rev-vdW-DF2 predicts that diplatinum silicide (I4/mmm) has a lowest optical phonon at the zone centre (negative if imaginary) of 134.3 cm⁻¹. DFT-r2SCAN gives the yttrium bismuth telluride Y$_2$BiTe (R$\bar{3}$m) a lowest optical phonon at the zone centre (negative if imaginary) of 103.2 cm⁻¹. SevenNet-0 (machine-learned potential) gives SrPbLaTaO$_6$ (Cm) a lowest optical phonon at the zone centre (negative if imaginary) of 28.02 cm⁻¹. DFT-PBEsol predicts that the W-Ni compound WNi$_2$ (Immm) (at the lattice parameters of WPt$_2$) has a lowest optical phonon at the zone centre (negative if imaginary) of 85.31 cm⁻¹.